{"formula": "CaCrB3O7", "sg": "Cmme", "xc": "r2SCAN+U", "B a-axis RMS displacement at 298 K [angstrom]": 0.063, "rms vibrational amplitude of B in the b direction at 298 K [angstrom]": 0.057, "rms displacement of B along c at 298 K [angstrom]": 0.057, "O a-axis RMS displacement at 298 K [angstrom]": 0.071, "rms vibrational amplitude of O in the b direction at 298 K [angstrom]": 0.060, "rms displacement of O along c at 298 K [angstrom]": 0.058}
{"formula": "SnMnAgS4", "sg": "Imma", "xc": "r²SCAN", "Ag a-axis RMS displacement at 298 K [angstrom]": 0.148, "rms vibrational amplitude of Ag in the b direction at 298 K [angstrom]": 0.121, "rms displacement of Ag along c at 298 K [angstrom]": 0.118, "Mn a-axis RMS displacement at 298 K [angstrom]": 0.095, "rms vibrational amplitude of Mn in the b direction at 298 K [angstrom]": 0.091, "rms displacement of Mn along c at 298 K [angstrom]": 0.121}
{"formula": "Ag2Ba2SeSF2", "sg": "P4mm", "xc": "r²SCAN", "rms displacement of Ag along c at 298 K [angstrom]": 0.139, "rms vibrational amplitude of silver in a direction perpendicular to c at 298 K [angstrom]": 0.156, "rms displacement of Ba along c at 298 K [angstrom]": 0.103, "rms vibrational amplitude of barium in a direction perpendicular to c at 298 K [angstrom]": 0.093, "rms displacement of Se along c at 298 K [angstrom]": 0.111, "rms vibrational amplitude of selenium in a direction perpendicular to c at 298 K [angstrom]": 0.100}
{"formula": "β-calcium tetraborate", "xc": "r²SCAN", "O a-axis RMS displacement at 298 K [angstrom]": 0.062, "rms vibrational amplitude of O in the b direction at 298 K [angstrom]": 0.065, "rms displacement of O along c at 298 K [angstrom]": 0.062}
{"formula": "Mo3Cs2O10", "sg": "C2/c", "xc": "r²SCAN", "O a-axis RMS displacement at 298 K [angstrom]": 0.174, "rms vibrational amplitude of O in the b direction at 298 K [angstrom]": 0.212, "rms displacement of O along c at 298 K [angstrom]": 0.169}
{"formula": "BiTaO4", "sg": "P-1", "xc": "r²SCAN", "O a-axis RMS displacement at 298 K [angstrom]": 0.090, "rms vibrational amplitude of O in the b direction at 298 K [angstrom]": 0.092, "rms displacement of O along c at 298 K [angstrom]": 0.091}
{"formula": "double perovskite InCa2SbO6", "xc": "r²SCAN", "Sb a-axis RMS displacement at 298 K [angstrom]": 0.054, "rms vibrational amplitude of Sb in the b direction at 298 K [angstrom]": 0.052, "rms displacement of Sb along c at 298 K [angstrom]": 0.054, "O a-axis RMS displacement at 298 K [angstrom]": 0.082, "rms vibrational amplitude of O in the b direction at 298 K [angstrom]": 0.082, "rms displacement of O along c at 298 K [angstrom]": 0.086}
{"formula": "In2SrBa2O6", "sg": "I4/mmm", "xc": "r²SCAN", "rms displacement of Ba along c at 298 K [angstrom]": 0.082, "rms vibrational amplitude of barium in a direction perpendicular to c at 298 K [angstrom]": 0.095, "rms displacement of Sr along c at 298 K [angstrom]": 0.080, "rms vibrational amplitude of strontium in a direction perpendicular to c at 298 K [angstrom]": 0.078, "rms displacement of In along c at 298 K [angstrom]": 0.074, "rms vibrational amplitude of indium in a direction perpendicular to c at 298 K [angstrom]": 0.067}
{"formula": "WInSr2O6", "sg": "P21/c", "xc": "r2SCAN+U", "W a-axis RMS displacement at 298 K [angstrom]": 0.054, "rms vibrational amplitude of W in the b direction at 298 K [angstrom]": 0.056, "rms displacement of W along c at 298 K [angstrom]": 0.055, "O a-axis RMS displacement at 298 K [angstrom]": 0.087, "rms vibrational amplitude of O in the b direction at 298 K [angstrom]": 0.094, "rms displacement of O along c at 298 K [angstrom]": 0.091}
{"formula": "AlZnLa3S7", "sg": "P63", "xc": "r²SCAN", "rms displacement of La along c at 298 K [angstrom]": 0.101, "rms vibrational amplitude of lanthanum in a direction perpendicular to c at 298 K [angstrom]": 0.088, "rms displacement of Zn along c at 298 K [angstrom]": 0.149, "rms vibrational amplitude of zinc in a direction perpendicular to c at 298 K [angstrom]": 0.096, "rms displacement of Al along c at 298 K [angstrom]": 0.083, "rms vibrational amplitude of aluminum in a direction perpendicular to c at 298 K [angstrom]": 0.095}
{"formula": "sigma-nickel pyrophosphate", "xc": "r2SCAN+U", "Ni a-axis RMS displacement at 298 K [angstrom]": 0.077, "rms vibrational amplitude of Ni in the b direction at 298 K [angstrom]": 0.072, "rms displacement of Ni along c at 298 K [angstrom]": 0.072, "P a-axis RMS displacement at 298 K [angstrom]": 0.059, "rms vibrational amplitude of P in the b direction at 298 K [angstrom]": 0.061, "rms displacement of P along c at 298 K [angstrom]": 0.063}
{"formula": "wurtz-stannite SnMnAg2S4", "xc": "r²SCAN", "Ag a-axis RMS displacement at 298 K [angstrom]": 0.203, "rms vibrational amplitude of Ag in the b direction at 298 K [angstrom]": 0.178, "rms displacement of Ag along c at 298 K [angstrom]": 0.170, "Mn a-axis RMS displacement at 298 K [angstrom]": 0.127, "rms vibrational amplitude of Mn in the b direction at 298 K [angstrom]": 0.140, "rms displacement of Mn along c at 298 K [angstrom]": 0.135}
{"formula": "Ti7Ga2O6", "sg": "C2/m", "xc": "r²SCAN", "O a-axis RMS displacement at 298 K [angstrom]": 0.066, "rms vibrational amplitude of O in the b direction at 298 K [angstrom]": 0.068, "rms displacement of O along c at 298 K [angstrom]": 0.066}
{"formula": "Na2Ca3Br8", "sg": "C2/m", "xc": "r2SCAN+rVV10", "Na a-axis RMS displacement at 298 K [angstrom]": 0.197, "rms vibrational amplitude of Na in the b direction at 298 K [angstrom]": 0.179, "rms displacement of Na along c at 298 K [angstrom]": 0.223, "Ca a-axis RMS displacement at 298 K [angstrom]": 0.180, "rms vibrational amplitude of Ca in the b direction at 298 K [angstrom]": 0.157, "rms displacement of Ca along c at 298 K [angstrom]": 0.152}
{"formula": "Zn2GeSiP4", "sg": "I-4", "xc": "r²SCAN", "rms displacement of P along c at 298 K [angstrom]": 0.079, "rms vibrational amplitude of phosphorus in a direction perpendicular to c at 298 K [angstrom]": 0.078}
{"formula": "zinc hexafluorogermanate", "sg": "P-31c", "xc": "r²SCAN", "rms displacement of Zn along c at 298 K [angstrom]": 0.083, "rms vibrational amplitude of zinc in a direction perpendicular to c at 298 K [angstrom]": 0.091, "rms displacement of Ge along c at 298 K [angstrom]": 0.071, "rms vibrational amplitude of germanium in a direction perpendicular to c at 298 K [angstrom]": 0.078, "rms displacement of F along c at 298 K [angstrom]": 0.103, "rms vibrational amplitude of fluorine in a direction perpendicular to c at 298 K [angstrom]": 0.104}
{"formula": "CuNa2F4", "sg": "P21/c", "xc": "r²SCAN", "F a-axis RMS displacement at 298 K [angstrom]": 0.116, "rms vibrational amplitude of F in the b direction at 298 K [angstrom]": 0.111, "rms displacement of F along c at 298 K [angstrom]": 0.112}
{"formula": "Ag2CuF6", "sg": "P21/c", "xc": "r²SCAN", "Ag a-axis RMS displacement at 298 K [angstrom]": 0.110, "rms vibrational amplitude of Ag in the b direction at 298 K [angstrom]": 0.107, "rms displacement of Ag along c at 298 K [angstrom]": 0.097, "Cu a-axis RMS displacement at 298 K [angstrom]": 0.102, "rms vibrational amplitude of Cu in the b direction at 298 K [angstrom]": 0.098, "rms displacement of Cu along c at 298 K [angstrom]": 0.091}
{"formula": "Mo2PrTlO8", "sg": "P4/nnc", "xc": "r²SCAN", "rms displacement of O along c at 298 K [angstrom]": 0.115, "rms vibrational amplitude of oxygen in a direction perpendicular to c at 298 K [angstrom]": 0.115}
{"formula": "Mn(H2PO4)2·2H2O", "sg": "P21/c", "xc": "r2SCAN+U+rVV10", "P a-axis RMS displacement at 298 K [angstrom]": 0.104, "rms vibrational amplitude of P in the b direction at 298 K [angstrom]": 0.095, "rms displacement of P along c at 298 K [angstrom]": 0.085, "O a-axis RMS displacement at 298 K [angstrom]": 0.129, "rms vibrational amplitude of O in the b direction at 298 K [angstrom]": 0.129, "rms displacement of O along c at 298 K [angstrom]": 0.117}
{"formula": "NaTiO5P", "sg": "P21/c", "xc": "r²SCAN", "P a-axis RMS displacement at 298 K [angstrom]": 0.062, "rms vibrational amplitude of P in the b direction at 298 K [angstrom]": 0.059, "rms displacement of P along c at 298 K [angstrom]": 0.069, "O a-axis RMS displacement at 298 K [angstrom]": 0.085, "rms vibrational amplitude of O in the b direction at 298 K [angstrom]": 0.081, "rms displacement of O along c at 298 K [angstrom]": 0.087}
{"formula": "BaCo(PO4)2", "sg": "R-3", "xc": "r2SCAN+U", "rms displacement of Ba along c at 298 K [angstrom]": 0.131, "rms vibrational amplitude of barium in a direction perpendicular to c at 298 K [angstrom]": 0.086, "rms displacement of Co along c at 298 K [angstrom]": 0.074, "rms vibrational amplitude of cobalt in a direction perpendicular to c at 298 K [angstrom]": 0.055, "rms displacement of P along c at 298 K [angstrom]": 0.074, "rms vibrational amplitude of phosphorus in a direction perpendicular to c at 298 K [angstrom]": 0.062}
{"formula": "MgIrTaO6", "sg": "P42nm", "xc": "r²SCAN", "rms displacement of Mg along c at 298 K [angstrom]": 0.065, "rms vibrational amplitude of magnesium in a direction perpendicular to c at 298 K [angstrom]": 0.074, "rms displacement of Ir along c at 298 K [angstrom]": 0.048, "rms vibrational amplitude of iridium in a direction perpendicular to c at 298 K [angstrom]": 0.051, "rms displacement of Ta along c at 298 K [angstrom]": 0.063, "rms vibrational amplitude of tantalum in a direction perpendicular to c at 298 K [angstrom]": 0.060}
{"formula": "Ti3SnO8", "sg": "P2", "xc": "r²SCAN", "Ti a-axis RMS displacement at 298 K [angstrom]": 0.066, "rms vibrational amplitude of Ti in the b direction at 298 K [angstrom]": 0.065, "rms displacement of Ti along c at 298 K [angstrom]": 0.063, "Sn a-axis RMS displacement at 298 K [angstrom]": 0.057, "rms vibrational amplitude of Sn in the b direction at 298 K [angstrom]": 0.059, "rms displacement of Sn along c at 298 K [angstrom]": 0.055}